DFT results

When ordered In0.125Ga0.125Al0.75N [Pm] (-2.4% uniaxial strain along [010]) is calculated with PBEsol, the lattice constant a is 5.539 angstrom, the unit cell dimension b is 3.089 angstrom, the c-axis lattice parameter is 10.29 angstrom, the volumetric mass density is 4.322 g/cm³, the mean nearest-neighbor separation is 1.899 angstrom and the distance from nitrogen to the closest atom in its first coordination shell is 1.833 angstrom.